With DFT (r2SCAN), we obtain for La3Cu3As4 [I-43d] a total magnetic moment per atom of 0.00 μ_B/atom.